Simulation summary

Sc3ZrO6 [P21/m] was studied in r2SCAN, where its mean distance from Zr to its 8 nearest neighbours equals 2.308 Å.